Simulation summary

Formula & Space group & lab value & Theory & Enthalpy of formation [eV per atom] \\
\hline
hexagonal Al1 Bi1 C2 Ti4 & P6̄m2, hexagonal & - & r2SCAN & -0.66 \\
KCa2CeBr8 & P2/m & - & r2SCAN+U & -2.20 \\
orthorhombic Al5 Ba2 Cu5 & Amm2, orthorhombic & - & r2SCAN & -0.28 \\
rhombohedral Co8 Sc3 Ti1 & R3m, rhombohedral & - & r2SCAN & -0.25 \\
monoclinic Ag4 Se2 Te3 & C2/m, monoclinic & - & r2SCAN+rVV10 & 0.05 \\
trigonal Au6 Cs3 K1 S5 & P31m, trigonal & - & r2SCAN+rVV10 & -0.72 \\
monoclinic Co3 Ho2 Si5 & C2/c, monoclinic & - & r2SCAN & -0.73 \\
orthorhombic Mo1 Ni1 P2 & Pnma, orthorhombic & - & r2SCAN & -0.54 \\
trigonal ordered Rb₁.₅Na₀.₅SeO₃ & P3̄m1, trigonal & - & r2SCAN & -1.58 \\
rhombohedral Ac1 K1 O2 & R3̄m, rhombohedral & - & r2SCAN & -2.77 \\
trigonal Cu2 Mg3 & P3̄m1, trigonal & - & r2SCAN & 0.00 \\
tetragonal Cu1 Mo1 Nb2 & P4/mmm, tetragonal & - & r2SCAN & 0.01 \\
tetragonal Cl7 Cs3 In2 & I4/mmm, tetragonal & - & r2SCAN+rVV10 & -1.84 \\
La2Pd4AlSi3 & P-4m2 & - & r2SCAN & -0.95 \\
orthorhombic Ba4 Ca1 Mo3 O12 & Immm, orthorhombic & - & r2SCAN+U & -2.76 \\
tetragonal Cr3 N2 & I4/mmm, tetragonal & - & r2SCAN & -0.61 \\
triclinic Br5 Te4 U1 & P1̄, triclinic & - & r2SCAN+rVV10 & -0.86 \\
monoclinic Co1 Rb1 Se3 Zr1 & P2₁/m, monoclinic & - & r2SCAN+rVV10 & -1.27 \\
monoclinic Br8 Ga2 Sn3 & C2/m, monoclinic & - & r2SCAN+rVV10 & -0.68 \\
hexagonal B2 In1 Ta3 & P6₃/mmc, hexagonal & - & r2SCAN & -0.55 \\
CsCl-type CaTe & - & CaTe (B1, Fm-3m): formation enthalpy -1.366 eV/atom (298.15 K) & r2SCAN+rVV10 & -1.58 \\
tetragonal Ga1 La2 Te1 & P4/mmm, tetragonal & - & r2SCAN+rVV10 & -1.17 \\
orthorhombic Al1 B8 Ni9 & Cmcm, orthorhombic & - & r2SCAN & -0.28 \\
cubic Bi1 Cu1 Pd2 & Fm3̄m, cubic & - & r2SCAN & -0.12 \\
orthorhombic Rh5 W1 & Cmmm, orthorhombic & - & r2SCAN & -0.20 \\
Sr2La6Cu7FeO20 & Pm & - & r2SCAN+U & -2.39 \\
trigonal Ag1 Cl6 Pu1 Rb1 & P3̄1c, trigonal & - & r2SCAN+rVV10 & -1.86 \\
cubic Cu4 Hf1 Pt1 & F4̄3m, cubic & - & r2SCAN & -0.43 \\
monoclinic Ir1 La2 Sn3 & Cm, monoclinic & - & r2SCAN & -0.75 \\
cubic C1 Mn4 & Pm3̄m, cubic & - & r2SCAN & -0.08 \\
PbVWO6 & C2 & - & r2SCAN+U & -2.13 \\
orthorhombic La1 Y1 & Pmmn, orthorhombic & - & r2SCAN & 0.01 \\